Computed values

At the r²SCAN level, an O vacancy (charge +1; the missing O was bonded to 1 In and 2 Ga; nearest metals Ga at 1.8 Å, Ga at 2.0 Å, In at 2.3 Å, In at 3.3 Å and Ga at 3.5 Å) in amorphous ternary oxide containing indium and gallium in a mole ratio of 1 to 2 (remark: not checked against measurements; a learned potential made the glass; it may ionize in a larger cell; this form is never the stable one in HSE06) shows a second-moment width √M_2 of the full In, Ga and H ESR hyperfine envelope of 104.4 mT, an rms width of the whole ESR spectrum from In, Ga and H hyperfine coupling with the dominant nucleus omitted of 36.8 mT and a participation ratio (PR) of the spin density as a fraction of a roughly 180-atom cell of 0.037.
At the HSE06 on r2SCAN geometries level, an O vacancy (charge +1; the missing O was bonded to 2 Ga and 1 Zn; nearest metals Ga at 1.9 Å, Zn at 1.9 Å, Ga at 1.9 Å, Ga at 3.1 Å and Ga at 3.3 Å) in amorphous mixed oxide of indium, gallium and zinc in the atomic proportions 1:2:1 (remark: not checked against measurements; a learned potential made the glass; the structure isn't a minimum in HSE06; this form is never the stable one in HSE06) shows a second-moment width √M_2 of the full In, Ga and H ESR hyperfine envelope of 39.2 mT, an rms width of the whole ESR spectrum from In, Ga and H hyperfine coupling with the dominant nucleus omitted of 19.5 mT and a participation ratio (PR) of the spin density as a fraction of a roughly 170-atom cell of 0.060.
According to r²SCAN, an O vacancy (charge +1; the missing O was bonded to 1 In and 1 Ga; nearest metals Ga at 1.9 Å, In at 1.9 Å, Ga at 2.7 Å, Zn at 3.0 Å and Ga at 3.6 Å) in amorphous In-Ga-Zn oxide (In:Ga:Zn = 1:4:1) (remark: not checked against measurements; a learned potential made the glass; this form is never the stable one in HSE06) has a second-moment width √M_2 of the full In, Ga and H ESR hyperfine envelope of 181.2 mT, an rms width of the whole ESR spectrum from In, Ga and H hyperfine coupling with the dominant nucleus omitted of 52.0 mT and a participation ratio (PR) of the spin density as a fraction of a roughly 170-atom cell of 0.045.
At the r²SCAN level, an O vacancy (charge +1; the missing O was bonded to 3 Ga; nearest metals Ga at 1.7 Å, Ga at 2.7 Å, Ga at 2.7 Å, Ga at 3.2 Å and Ga at 3.3 Å) in amorphous ternary oxide containing indium and gallium in a mole ratio of 1 to 5 (remark: not checked against measurements; a learned potential made the glass; this form is never the stable one in HSE06) shows a second-moment width √M_2 of the full In, Ga and H ESR hyperfine envelope of 161.5 mT, an rms width of the whole ESR spectrum from In, Ga and H hyperfine coupling with the dominant nucleus omitted of 26.5 mT and a participation ratio (PR) of the spin density as a fraction of a roughly 180-atom cell of 0.020.
According to HSE06 on r2SCAN geometries, an O vacancy holding two H (charge +1; as two H on metals; the missing O was bonded to 1 In, 1 Ga and 1 Zn; nearest metals Zn at 1.7 Å, Ga at 2.0 Å, In at 2.3 Å, Ga at 2.8 Å and Zn at 3.6 Å) in amorphous mixed oxide of indium, gallium and zinc in the atomic proportions 2:1:1 (remark: not checked against measurements; a learned potential made the glass; the structure isn't a minimum in HSE06; this form is never the stable one in HSE06) has a second-moment width √M_2 of the full In, Ga and H ESR hyperfine envelope of 18.7 mT, an rms width of the whole ESR spectrum from In, Ga and H hyperfine coupling with the dominant nucleus omitted of 13.9 mT and a participation ratio (PR) of the spin density as a fraction of a roughly 170-atom cell of 0.049.
At the HSE06 on r2SCAN geometries level, interstitial H (charge 0; as H on metal; nearest metals Zn at 1.8 Å, Ga at 2.2 Å, In at 2.5 Å, Ga at 3.2 Å and Ga at 3.4 Å) in amorphous mixed oxide of indium, gallium and zinc in the atomic proportions 2:3:1 (remark: not checked against measurements; a learned potential made the glass; the structure isn't a minimum in HSE06; this form is never the stable one in HSE06) shows a second-moment width √M_2 of the full In, Ga and H ESR hyperfine envelope of 20.4 mT, an rms width of the whole ESR spectrum from In, Ga and H hyperfine coupling with the dominant nucleus omitted of 14.7 mT and a participation ratio (PR) of the spin density as a fraction of a roughly 170-atom cell of 0.023.
According to HSE06 on r2SCAN geometries, an O vacancy (charge +1; the missing O was bonded to 3 In and 1 Ga; nearest metals Ga at 1.7 Å, In at 2.2 Å, In at 2.5 Å, In at 2.9 Å and In at 3.4 Å) in amorphous mixed oxide of indium, gallium and zinc in the atomic proportions 3:1:1 (remark: not checked against measurements; a learned potential made the glass; this form is never the stable one in HSE06) has a second-moment width √M_2 of the full In, Ga and H ESR hyperfine envelope of 211.2 mT, an rms width of the whole ESR spectrum from In, Ga and H hyperfine coupling with the dominant nucleus omitted of 32.0 mT and a participation ratio (PR) of the spin density as a fraction of a roughly 170-atom cell of 0.049.
At the HSE06 on r2SCAN geometries level, interstitial H (charge 0; as H on metal; nearest metals Zn at 1.8 Å, Zn at 1.8 Å, Ga at 2.5 Å, Zn at 2.9 Å and Zn at 3.0 Å) in amorphous mixed oxide of indium, gallium and zinc in the atomic proportions 1:1:2 (remark: not checked against measurements; a learned potential made the glass; the structure isn't a minimum in HSE06; this form is never the stable one in HSE06) shows a second-moment width √M_2 of the full In, Ga and H ESR hyperfine envelope of 16.2 mT, an rms width of the whole ESR spectrum from In, Ga and H hyperfine coupling with the dominant nucleus omitted of 2.6 mT and a participation ratio (PR) of the spin density as a fraction of a roughly 160-atom cell of 0.038.
According to r²SCAN, an O vacancy holding one H (charge 0; as H on metal; the missing O was bonded to 3 In and 1 Ga; nearest metals In at 1.8 Å, In at 1.9 Å, In at 2.5 Å, In at 3.3 Å and In at 3.4 Å) in amorphous mixed oxide of indium, gallium and zinc in the atomic proportions 4:1:1 (remark: not checked against measurements; a learned potential made the glass; it may ionize in a larger cell; this form is never the stable one in HSE06) has a second-moment width √M_2 of the full In, Ga and H ESR hyperfine envelope of 243.0 mT, an rms width of the whole ESR spectrum from In, Ga and H hyperfine coupling with the dominant nucleus omitted of 163.7 mT and a participation ratio (PR) of the spin density as a fraction of a roughly 170-atom cell of 0.059.
According to LAK on r2SCAN geometries, an O vacancy (charge +1; the missing O was bonded to 2 In, 1 Ga and 1 Zn; nearest metals In at 2.1 Å, In at 2.2 Å, Ga at 2.4 Å, Zn at 2.5 Å and In at 3.2 Å) in non-crystalline InGaZnO₄ (remark: not checked against measurements; a learned potential made the glass; this form is never the stable one in HSE06) has a second-moment width √M_2 of the full In, Ga and H ESR hyperfine envelope of 288.3 mT, an rms width of the whole ESR spectrum from In, Ga and H hyperfine coupling with the dominant nucleus omitted of 137.0 mT and a participation ratio (PR) of the spin density as a fraction of a roughly 170-atom cell of 0.057.
At the r²SCAN level, an O vacancy holding one H (charge 0; as H on metal; the missing O was bonded to 2 Ga and 1 Zn; nearest metals Ga at 1.6 Å, Ga at 1.9 Å, Zn at 2.5 Å, Zn at 3.0 Å and Zn at 3.3 Å) in amorphous Ga-Zn oxide (Ga:Zn = 1:1) (remark: not checked against measurements; a learned potential made the glass; this form is never the stable one in HSE06) shows a second-moment width √M_2 of the full In, Ga and H ESR hyperfine envelope of 79.9 mT, an rms width of the whole ESR spectrum from In, Ga and H hyperfine coupling with the dominant nucleus omitted of 8.7 mT and a participation ratio (PR) of the spin density as a fraction of a roughly 160-atom cell of 0.043.
At the LAK on r2SCAN geometries level, an O vacancy (charge +1; the missing O was bonded to 1 Ga and 3 Zn; nearest metals Ga at 1.7 Å, Zn at 1.7 Å, Zn at 2.2 Å, Zn at 2.6 Å and Zn at 2.9 Å) in amorphous mixed oxide of indium, gallium and zinc in the atomic proportions 1:1:4 (remark: not checked against measurements; a learned potential made the glass; this form is never the stable one in HSE06) shows a second-moment width √M_2 of the full In, Ga and H ESR hyperfine envelope of 100.3 mT, an rms width of the whole ESR spectrum from In, Ga and H hyperfine coupling with the dominant nucleus omitted of 4.4 mT and a participation ratio (PR) of the spin density as a fraction of a roughly 160-atom cell of 0.040.
At the r²SCAN level, an O vacancy (charge +1; the missing O was bonded to 1 In and 2 Ga; nearest metals Ga at 1.7 Å, In at 1.9 Å, Ga at 2.6 Å, Ga at 3.3 Å and In at 3.4 Å) in amorphous ternary oxide containing indium and gallium in a mole ratio of 1 to 1 (remark: not checked against measurements; a learned potential made the glass; this form is never the stable one in HSE06) shows a second-moment width √M_2 of the full In, Ga and H ESR hyperfine envelope of 210.2 mT, an rms width of the whole ESR spectrum from In, Ga and H hyperfine coupling with the dominant nucleus omitted of 33.3 mT and a participation ratio (PR) of the spin density as a fraction of a roughly 180-atom cell of 0.045.
According to LAK on r2SCAN geometries, an O vacancy (charge +1; the missing O was bonded to 1 In and 2 Zn; nearest metals Zn at 1.8 Å, In at 2.0 Å, Zn at 2.3 Å, In at 3.1 Å and In at 3.6 Å) in amorphous ternary oxide containing indium and zinc in a mole ratio of 5 to 1 (remark: not checked against measurements; a learned potential made the glass; it may ionize in a larger cell; this form is never the stable one in HSE06) has a second-moment width √M_2 of the full In, Ga and H ESR hyperfine envelope of 211.4 mT, an rms width of the whole ESR spectrum from In, Ga and H hyperfine coupling with the dominant nucleus omitted of 12.8 mT and a participation ratio (PR) of the spin density as a fraction of a roughly 170-atom cell of 0.056.
According to LAK on r2SCAN geometries, an O vacancy (charge +1; the missing O was bonded to 2 Ga and 1 Zn; nearest metals Zn at 1.9 Å, Ga at 2.1 Å, Ga at 2.3 Å, Ga at 3.5 Å and Zn at 3.8 Å) in amorphous Ga-Zn oxide (Ga:Zn = 2:1) (remark: not checked against measurements; a learned potential made the glass; this form is never the stable one in HSE06) has a second-moment width √M_2 of the full In, Ga and H ESR hyperfine envelope of 61.0 mT, an rms width of the whole ESR spectrum from In, Ga and H hyperfine coupling with the dominant nucleus omitted of 2.6 mT and a participation ratio (PR) of the spin density as a fraction of a roughly 170-atom cell of 0.043.
At the LAK on r2SCAN geometries level, an O vacancy (charge +1; the missing O was bonded to 2 In and 1 Ga; nearest metals Ga at 1.9 Å, In at 2.0 Å, In at 2.7 Å, In at 3.3 Å and In at 3.5 Å) in amorphous ternary oxide containing indium and gallium in a mole ratio of 2 to 1 (remark: not checked against measurements; a learned potential made the glass; it may ionize in a larger cell; this form is never the stable one in HSE06) shows a second-moment width √M_2 of the full In, Ga and H ESR hyperfine envelope of 105.8 mT, an rms width of the whole ESR spectrum from In, Ga and H hyperfine coupling with the dominant nucleus omitted of 50.9 mT and a participation ratio (PR) of the spin density as a fraction of a roughly 180-atom cell of 0.053.
According to LAK on r2SCAN geometries, an O vacancy (charge +1; the missing O was bonded to 1 Ga and 2 Zn; nearest metals Ga at 1.8 Å, Zn at 1.9 Å, Zn at 2.6 Å, Zn at 2.8 Å and Zn at 2.9 Å) in amorphous Ga-Zn oxide (Ga:Zn = 1:5) (remark: not checked against measurements; a learned potential made the glass; this form is never the stable one in HSE06) has a second-moment width √M_2 of the full In, Ga and H ESR hyperfine envelope of 69.6 mT, an rms width of the whole ESR spectrum from In, Ga and H hyperfine coupling with the dominant nucleus omitted of 0.8 mT and a participation ratio (PR) of the spin density as a fraction of a roughly 150-atom cell of 0.048.
At the r²SCAN level, an O vacancy (charge +1; the missing O was bonded to 3 In and 1 Zn; nearest metals Zn at 1.7 Å, In at 2.1 Å, In at 2.4 Å, In at 2.7 Å and In at 3.4 Å) in amorphous mixed oxide of indium, gallium and zinc in the atomic proportions 3:1:2 (remark: not checked against measurements; a learned potential made the glass; it may ionize in a larger cell; this form is never the stable one in HSE06) shows a second-moment width √M_2 of the full In, Ga and H ESR hyperfine envelope of 321.8 mT, an rms width of the whole ESR spectrum from In, Ga and H hyperfine coupling with the dominant nucleus omitted of 27.4 mT and a participation ratio (PR) of the spin density as a fraction of a roughly 170-atom cell of 0.059.
According to LAK on r2SCAN geometries, an O vacancy (charge +1; the missing O was bonded to 3 Ga; nearest metals Ga at 1.8 Å, Ga at 2.1 Å, Ga at 2.6 Å, Ga at 3.1 Å and Ga at 3.1 Å) in amorphous Ga-Zn oxide (Ga:Zn = 5:1) (remark: not checked against measurements; a learned potential made the glass; this form is never the stable one in HSE06) has a second-moment width √M_2 of the full In, Ga and H ESR hyperfine envelope of 176.5 mT, an rms width of the whole ESR spectrum from In, Ga and H hyperfine coupling with the dominant nucleus omitted of 3.7 mT and a participation ratio (PR) of the spin density as a fraction of a roughly 170-atom cell of 0.020.
According to HSE06 on r2SCAN geometries, an O vacancy holding one H (charge 0; with one electron trapped on metals) in amorphous In-Ga-Zn oxide (In:Ga:Zn = 3:2:1) (remark: not checked against measurements; a learned potential made the glass; such forms are almost never the stable ones; most sites may ionize in a larger cell) has a standard deviation of the full EPR spectrum due to In, Ga and H hyperfine coupling, averaged over 7 sites of 292.5 mT, a lowest root-mean-square width of the overall ESR hyperfine envelope from In, Ga and H nuclei among 7 sites of 68.2 mT, an rms width of the whole ESR spectrum from In, Ga and H hyperfine splittings (largest of 7 sites) of 549.5 mT and a 1σ spread among 7 sites in the standard deviation of the whole electron spin resonance pattern due to indium, gallium and hydrogen hyperfine splittings of 189.3 mT.
At the LAK on r2SCAN geometries level, an O vacancy holding one H (charge 0; as H on metal; the missing O was bonded to 2 In and 1 Ga; nearest metals In at 1.7 Å, In at 2.0 Å, Ga at 2.2 Å, Zn at 3.4 Å and Zn at 3.5 Å) in amorphous mixed oxide of indium, gallium and zinc in the atomic proportions 1:3:2 (remark: not checked against measurements; a learned potential made the glass; this form is never the stable one in HSE06) shows a second-moment width √M_2 of the full In, Ga and H ESR hyperfine envelope of 487.0 mT, an rms width of the whole ESR spectrum from In, Ga and H hyperfine coupling with the dominant nucleus omitted of 46.9 mT and a participation ratio (PR) of the spin density as a fraction of a roughly 170-atom cell of 0.036.
At the LAK on r2SCAN geometries level, interstitial H (charge 0; as H on metal; nearest metals Zn at 1.8 Å, Zn at 1.8 Å, Zn at 1.9 Å, Zn at 2.8 Å and In at 3.2 Å) in amorphous ternary oxide containing indium and zinc in a mole ratio of 1 to 2 (remark: not checked against measurements; a learned potential made the glass; this form is never the stable one in HSE06) shows a second-moment width √M_2 of the full In, Ga and H ESR hyperfine envelope of 14.8 mT, an rms width of the whole ESR spectrum from In, Ga and H hyperfine coupling with the dominant nucleus omitted of 6.9 mT and a participation ratio (PR) of the spin density as a fraction of a roughly 160-atom cell of 0.063.
According to LAK on r2SCAN geometries, interstitial H (charge 0; with a neutral H atom or a hole on O) in amorphous In-Ga-Zn oxide (In:Ga:Zn = 4:2:3) (remark: not checked against measurements; a learned potential made the glass; such forms are almost never the stable ones; most sites ionize in HSE06) has a standard deviation of the full EPR spectrum due to In, Ga and H hyperfine coupling, averaged over 4 sites of 20.4 mT, a lowest root-mean-square width of the overall ESR hyperfine envelope from In, Ga and H nuclei among 4 sites of 15.7 mT, an rms width of the whole ESR spectrum from In, Ga and H hyperfine splittings (largest of 4 sites) of 25.5 mT and a 1σ spread among 4 sites in the standard deviation of the whole electron spin resonance pattern due to indium, gallium and hydrogen hyperfine splittings of 4.0 mT.
At the r²SCAN level, an O vacancy holding one H (charge 0; as H on metal; the missing O was bonded to 3 Ga; nearest metals Ga at 1.8 Å, Ga at 2.0 Å, Ga at 2.6 Å, Ga at 2.7 Å and Ga at 3.0 Å) in non-crystalline Ga₂O₃ (remark: not checked against measurements; a learned potential made the glass; it may ionize in a larger cell; this form is never the stable one in HSE06) shows a second-moment width √M_2 of the full In, Ga and H ESR hyperfine envelope of 110.9 mT, an rms width of the whole ESR spectrum from In, Ga and H hyperfine coupling with the dominant nucleus omitted of 16.8 mT and a participation ratio (PR) of the spin density as a fraction of a roughly 180-atom cell of 0.038.
According to LAK on r2SCAN geometries, an O vacancy (charge +1; the missing O was bonded to 1 Ga and 2 Zn; nearest metals Zn at 1.8 Å, Ga at 1.8 Å, Ga at 2.8 Å, Zn at 2.9 Å and Zn at 3.4 Å) in amorphous In-Ga-Zn oxide (In:Ga:Zn = 1:3:6) (remark: not checked against measurements; a learned potential made the glass; it may ionize in a larger cell; this form is never the stable one in HSE06) has a second-moment width √M_2 of the full In, Ga and H ESR hyperfine envelope of 35.1 mT, an rms width of the whole ESR spectrum from In, Ga and H hyperfine coupling with the dominant nucleus omitted of 11.7 mT and a participation ratio (PR) of the spin density as a fraction of a roughly 150-atom cell of 0.070.
According to LAK on r2SCAN geometries, interstitial H (charge 0; as H on metal; nearest metals Zn at 1.7 Å, In at 2.1 Å, In at 2.4 Å, In at 3.0 Å and In at 3.3 Å) in amorphous ternary oxide containing indium and zinc in a mole ratio of 1 to 1 (remark: not checked against measurements; a learned potential made the glass; the structure isn't a minimum in HSE06; this form is never the stable one in HSE06) has a second-moment width √M_2 of the full In, Ga and H ESR hyperfine envelope of 18.6 mT, an rms width of the whole ESR spectrum from In, Ga and H hyperfine coupling with the dominant nucleus omitted of 14.7 mT and a participation ratio (PR) of the spin density as a fraction of a roughly 160-atom cell of 0.051.
According to LAK on r2SCAN geometries, an O vacancy holding two H (charge +1; as two H on metals; the missing O was bonded to 4 Zn; nearest metals Zn at 1.8 Å, Zn at 1.9 Å, Zn at 2.3 Å, Zn at 2.4 Å and Zn at 3.1 Å) in amorphous ternary oxide containing indium and zinc in a mole ratio of 1 to 5 (remark: not checked against measurements; a learned potential made the glass; the structure isn't a minimum in HSE06; this form is never the stable one in HSE06) has a second-moment width √M_2 of the full In, Ga and H ESR hyperfine envelope of 9.9 mT, an rms width of the whole ESR spectrum from In, Ga and H hyperfine coupling with the dominant nucleus omitted of 5.9 mT and a participation ratio (PR) of the spin density as a fraction of a roughly 150-atom cell of 0.086.
According to HSE06 on r2SCAN geometries, an O vacancy holding two H (charge +1; as two H on metals; the missing O was bonded to 1 In and 3 Zn; nearest metals In at 1.9 Å, Zn at 2.1 Å, Zn at 2.2 Å, Zn at 2.4 Å and In at 3.3 Å) in amorphous ternary oxide containing indium and zinc in a mole ratio of 1 to 3 (remark: not checked against measurements; a learned potential made the glass; the structure isn't a minimum in HSE06; this form is never the stable one in HSE06) has a second-moment width √M_2 of the full In, Ga and H ESR hyperfine envelope of 14.1 mT, an rms width of the whole ESR spectrum from In, Ga and H hyperfine coupling with the dominant nucleus omitted of 2.8 mT and a participation ratio (PR) of the spin density as a fraction of a roughly 150-atom cell of 0.036.
According to LAK on r2SCAN geometries, interstitial H (charge 0; as H on metal; nearest metals Zn at 1.7 Å, Zn at 2.0 Å, Zn at 2.5 Å, In at 2.6 Å and Zn at 3.0 Å) in amorphous mixed oxide of indium, gallium and zinc in the atomic proportions 5:1:6 (remark: not checked against measurements; a learned potential made the glass; the structure isn't a minimum in HSE06; this form is never the stable one in HSE06) has a second-moment width √M_2 of the full In, Ga and H ESR hyperfine envelope of 13.6 mT, an rms width of the whole ESR spectrum from In, Ga and H hyperfine coupling with the dominant nucleus omitted of 8.4 mT and a participation ratio (PR) of the spin density as a fraction of a roughly 160-atom cell of 0.057.